{"formula": "K3Sc3TeSe5", "sg": "Cm", "xc": "r2SCAN", "remark": "doubtful", "conduction-band effective mass [m0]": 0.71}
{"formula": "VO2(R)", "case": "at the lattice parameters of CrO2", "xc": "PBEsol+U", "net magnetization [μB/atom]": 0.33}
{"formula": "Mn3FeAu2C2", "sg": "Pm", "xc": "rev-vdW-DF2", "remark": "doubtful: it includes the strain energy of another functional's geometry", "formation energy from the elements [eV/atom]": -0.01}
{"formula": "ordered InAs0.5P0.25Sb0.25", "sg": "No. 82", "xc": "SG4", "remark": "without LO-TO splitting", "top zone-centre optical mode [1/cm]": 294}
{"formula": "MoBr6", "sg": "No. 148", "case": "external pressure of 8 GPa", "xc": "HSE06", "calculated electronic band gap [eV]": 0.18}
{"formula": "VNb2HfC4", "sg": "No. 123", "xc": "r2SCAN", "DOS near E_F (about ±0.2 eV) [states/eV per atom]": 0.418}
{"formula": "VRbN2", "sg": "No. 227", "xc": "N12-SX", "remark": "doubtful", "directional harmonic mean hole mass ⟨1/m_h*⟩⁻¹ [m0]": 0.314}
{"formula": "Sc2SbTe", "sg": "No. 123", "xc": "PBEsol", "atomic volume [Å3/atom]": 24.4}
{"formula": "InAuYLi", "sg": "No. 216", "xc": "PBEsol", "atomic volume [Å3/atom]": 19.3}
{"formula": "WVTi", "sg": "No. 129", "xc": "HSE06", "formation energy from the elements [eV/atom]": 0.05}
{"formula": "Al3PAsSb", "sg": "No. 21", "xc": "WC", "directional harmonic mean hole mass ⟨1/m_h*⟩⁻¹ [m0]": 0.240}
{"formula": "AlNbO4", "sg": "P2/c", "xc": "PET-OMAD-S (machine-learned potential)", "incompressibility [GPa]": 204}
{"formula": "GaNiTa", "sg": "No. 216", "case": "ε_biax = -2% in the (001) plane", "xc": "HSE06", "lowest Γ-point phonon frequency excluding acoustic modes (imaginary reported as negative) [1/cm]": 196.6}
{"formula": "NbAl", "sg": "P21/m", "xc": "PET-OMAD-S (machine-learned potential)", "isotropic shear modulus μ (Hill approximation) [GPa]": 59.40, "Hill-averaged Young's modulus [GPa]": 155.8, "Poisson's ratio from the Hill-averaged bulk and shear moduli": 0.312, "aggregate compressional wave velocity V_P [km s⁻¹]": 5.988, "isotropic aggregate V_S [km s⁻¹]": 3.131, "Debye temperature from elastic wave velocities [K]": 410.2}
{"formula": "ordered Mo0.5W0.5Fe4", "sg": "No. 65", "xc": "r2SCAN+rVV10", "formation energy from the elements [eV/atom]": 0.08}
{"formula": "Ba2MgSeO6", "sg": "Fm-3m", "xc": "HSE06", "calculated electronic band gap [eV]": 2.89}
{"formula": "SiO2", "sg": "I-42d", "case": "+3% uniaxial strain along [110], other dimensions held", "xc": "r2SCAN+D3(BJ)", "static k value": 3.8, "measured": "unstrained SiO2 (amorphous, fused quartz): static permittivity = 3.9 (at 1 MHz)"}
{"formula": "ordered CsSnCl2.5I0.5", "sg": "No. 38", "case": "(001) in-plane biaxial strain of +2%, no out-of-plane cell relaxation", "xc": "PBEsol", "calculated electronic band gap [eV]": 1.06}
{"formula": "Ga2MgGe", "sg": "No. 123", "xc": "MS-B86bl", "atomic volume [Å3/atom]": 18.5}
{"formula": "ZnCdSn2P2As2", "sg": "C2", "case": "+3% uniaxial strain along [001], other dimensions held", "xc": "r2SCAN0", "calculated direct band gap [eV]": 1.482}
{"formula": "RhZr", "sg": "No. 62", "case": "at the lattice parameters of ZrAl", "xc": "HSE12s", "calculated electronic band gap [eV]": 0.00, "measured": "unstrained RhZr (phase not stated): band gap = 0 eV (a metal, no gap)"}
{"formula": "ZnPb2SeTe2", "sg": "No. 119", "xc": "r2SCAN", "conduction-band effective mass [m0]": 0.53}
{"formula": "NbTiSiC", "sg": "No. 164", "xc": "PET-OMat-S (machine-learned potential)", "C44 [GPa]": 143.4, "Poisson's ratio from the Hill-averaged bulk and shear moduli": 0.251, "aggregate compressional wave velocity V_P [km s⁻¹]": 7.582, "isotropic aggregate V_S [km s⁻¹]": 4.371, "Debye temperature from elastic wave velocities [K]": 605.9}
{"formula": "MgRh2Si", "sg": "Fm-3m", "xc": "LDA", "atomic volume [Å3/atom]": 12.9}
{"formula": "CuCdBa2", "sg": "No. 160", "case": "at the lattice parameters of Ba2AgCu", "xc": "PBEsol", "DOS near E_F (about ±0.2 eV) [states/eV per atom]": 0.857, "average v_F [10⁵ m/s]": 3.856}
{"formula": "ZrMg6Te8", "sg": "No. 225", "xc": "PET-OMAD-S+D3(BJ) (machine-learned potential)", "incompressibility [GPa]": 49}
{"formula": "WHfVC3", "sg": "No. 164", "xc": "PBEsol", "DOS near E_F (about ±0.4 eV) [states/eV per atom]": 0.396, "isotropic shear modulus μ (Hill approximation) [GPa]": 215.1, "Hill-averaged Young's modulus [GPa]": 525.7, "C11 [GPa]": 585.3, "C12 [GPa]": 163.9, "C13 [GPa]": 193.6}
{"formula": "Sb2S2Se", "sg": "No. 166", "xc": "r2SCAN+D3(BJ)", "lowest Γ-point phonon frequency excluding acoustic modes (imaginary reported as negative) [1/cm]": 54.06}
{"formula": "GaCu2Zn4", "sg": "No. 139", "xc": "r2SCAN", "crystal density [g/cc]": 7.513, "mean NN distance [Å]": 2.545, "length of lattice vector a [Å]": 5.986, "lattice parameter c [Å]": 5.654, "average distance from the Zn site to its 10 nearest neighbors [Å]": 2.691}
{"formula": "Sr2OIBr", "sg": "No. 46", "xc": "PBEsol", "remark": "without LO-TO splitting", "top zone-centre optical mode [1/cm]": 461}
{"formula": "GeSb2S4", "sg": "No. 166", "case": "(0001) in-plane biaxial strain of -3%, no out-of-plane cell relaxation", "xc": "rVV10", "remark": "without LO-TO splitting", "top zone-centre optical mode [1/cm]": 294}
{"formula": "AlTa2TiC2", "sg": "No. 194", "case": "at the lattice parameters of TiMo2AlC2", "xc": "optPBE-vdW", "DOS near E_F (about ±0.4 eV) [states/eV per atom]": 0.266}